Relaxed structures from a DFT study of a free-standing (010) film of 6 cation layers cut from polar orthorhombic (Pca21) Hf0.5Zr0.5O2; polar axis c, Hf and Zr in alternate planes, at +3% biaxial strain, bare

They can include metastable forms, forms that only their symmetry keeps from distorting, and reference structures, such as a clean host or a free molecule. Many lattices were held, and may come from another functional. Learned potentials proposed many of the starting structures, and made any amorphous part.

A film (6 Hf, 24 O and 6 Zr atoms), relaxed in r2SCAN+rVV10:
36
Lattice="5.2133 0 0 -0.0194 5.4055 0 0 0 28.1" pbc="T T F"
O 2.682 0.931 7.019
O 0.082 1.725 7.012
Zr 3.667 2.308 7.981
Hf 1.068 0.39 8.07
O 2.377 3.986 8.761
O 5.01 4.164 8.756
O 4.858 1.326 9.445
O 2.235 1.421 9.446
Hf 0.983 2.995 10.177
Zr 3.586 5.137 10.182
O 4.367 3.512 11.16
O 1.741 4.602 11.183
O 1.061 1.911 11.938
O 3.661 0.799 11.958
Hf 1.856 0.264 12.944
Zr 4.454 2.478 12.944
O 0.504 4.076 13.774
O 3.089 4.084 13.774
O 0.514 1.374 14.326
O 3.099 1.381 14.326
Hf 1.846 2.967 15.156
Zr 4.445 5.181 15.156
O 3.651 3.502 16.142
O 1.051 4.614 16.162
O 4.377 0.811 16.94
O 1.751 1.9 16.918
Hf 0.993 0.293 17.924
Zr 3.596 2.435 17.918
O 4.848 4.03 18.655
O 2.226 4.125 18.654
O 2.387 1.285 19.339
O 5.02 1.463 19.344
Hf 1.058 3.095 20.03
Zr 3.657 5.013 20.119
O 2.673 3.635 21.081
O 0.073 4.431 21.088

A film (6 Hf, 24 O and 6 Zr atoms), relaxed in r2SCAN+rVV10:
36
Lattice="5.2133 0 0 -0.0194 5.4055 0 0 0 29.1" pbc="T T F"
O 3.224 2.591 6.988
O 0.634 5.317 6.996
Hf 1.993 1.292 7.8
Zr 4.596 3.991 7.76
O 0.484 2.433 8.533
O 3.091 5.147 8.51
O 2.605 1.873 9.743
O 0.01 4.573 9.736
Zr 3.718 0.339 10.508
Hf 1.09 3.05 10.512
O 0.007 1.532 11.309
O 2.589 4.225 11.309
O 2.925 1.097 12.399
O 0.318 3.81 12.396
Zr 4.441 2.278 13.211
Hf 1.828 4.985 13.202
O 0.328 0.743 14.028
O 2.923 3.475 14.007
O 2.597 0.359 15.071
O 5.198 3.04 15.1
Hf 1.132 1.49 15.897
Zr 3.728 4.213 15.9
O 4.884 0.367 16.731
O 2.276 3.029 16.694
O 1.947 0.734 17.78
O 4.538 3.478 17.804
Zr 3.049 2.259 18.59
Hf 0.42 4.982 18.601
O 4.577 1.103 19.379
O 1.927 3.786 19.356
O 2.426 1.649 20.584
O 5.024 4.358 20.575
Zr 3.933 0.503 21.346
Hf 1.312 3.203 21.299
O 5.184 1.829 22.112
O 2.545 4.499 22.111
